Simulation summary

According to ωB97M-V//r2SCAN+rVV10, the reaction Ru(PhEt)(Et-chd·H)* + H2 → Ru(Et-chd·H)(H2)* + PhEt on amorphous SiO₂ slab with a coverage of 4.1 OH nm⁻², holding the O-Ru(PhEt)(Et-chd·H)* complex from addition of Ru(PhEt)(Et-chd) to O-H* (surface cell area 1.45 nm²) (remark: not checked against measurements; a lower path may exist; from a constrained structure, not a true saddle; one patch of a glass that a learned potential made; the precursor's own reaction is doubtful; the slab has a lower form) has an activation barrier (from the adsorbed state) of 2.04 eV and a transition-state energy (relative to the separated reactants) of 1.95 eV.